Calculated properties

the reaction AlH(CH3)2* → AlH(CH3)* + CH3* on Al/Ni-terminated NiAl(110) precovered with 2.4 dmap per nm², 1.64 nm² cell, dmap: 1-dimethylamino-2-propoxide by harmonic transition-state theory on rev-vdW-DF2 (remark: this method missed its lab check on clean surfaces' barriers; the layer rearranges into a higher form than its reference, and a lower one may exist; an adsorbed state may be short-lived; the layer has a lower arrangement that the search missed) → log10 of the forward rate constant in s⁻¹ (200 °C) 5.0, log10 of the forward rate constant in s⁻¹ (300 °C) 6.3, log10 of the forward rate constant in s⁻¹ (400 °C) 7.3
the reaction BH3* → BH2* + H* on Mo(110) precovered with 2.3 acac per nm², 1.75 nm² cell, acac: acetylacetonate by harmonic transition-state theory on optB88-vdW//rev-vdW-DF2 (remark: the same calculation in rev-vdW-DF2 missed its lab check on clean surfaces' barriers; the layer has a lower arrangement that the search missed; the barrier may be too high, as the path starts above the reactants' lowest state) → log10 of the forward rate constant in s⁻¹ (200 °C) 7.5, log10 of the forward rate constant in s⁻¹ (300 °C) 8.6, log10 of the forward rate constant in s⁻¹ (400 °C) 9.3
CFCCHC(CF2)O(ads) → CF2CCHCCF(ads) + O(ads) on Al/Cu-terminated θ-CuAl2(101) by harmonic transition-state theory on RPBE//rev-vdW-DF2 (remark: the surface itself rearranges) → log10 of the forward rate constant in s⁻¹ (200 °C) 7.1, log10 of the forward rate constant in s⁻¹ (300 °C) 8.3, log10 of the forward rate constant in s⁻¹ (400 °C) 9.1
the reaction CH3N(CH3)CH2C(CH2)O* → CH3N(CH3)CHC(CH2)O* + H* on Ni/Si-terminated NiSi(010) (axes b < a < c) by harmonic transition-state theory on rev-vdW-DF2 (remark: this method missed its lab check on barriers) → log10 of the forward rate constant in s⁻¹ (200 °C) 9.0, log10 of the forward rate constant in s⁻¹ (300 °C) 10.0, log10 of the forward rate constant in s⁻¹ (400 °C) 10.7, log10 of the backward rate constant in s⁻¹ (300 °C, per site at unit coverages) 3.9